Computed values

reduced-density amorphous InGaZnO₄ (ρ = 4.75 g cm⁻³), In atom (bonded to 5 O; to 6 O without the defect; 2.65 Å from the defect) at an O vacancy holding one H (charge -1; as H on metal; the missing O was bonded to 2 In and 1 Ga; nearest metals Ga at 1.7 Å, In at 2.6 Å, Ga at 3.2 Å, Zn at 3.3 Å and In at 3.5 Å) / r2SCAN (remark: not checked against measurements; a learned potential made the glass; it may ionize in a larger cell; metals trap two of the electrons, and in HSE06 such forms are almost never as stable as charge +1; without the cell's charged background, about 0.2 eV higher per unit of positive charge; with the core hole its sign may differ) / initial-state In 1s core-level binding energy shift relative to the In average in the defect-free film: 0.09 eV / In 1s binding energy shift without final-state effects, relative to the same atom in the absence of the defect: 0.27 eV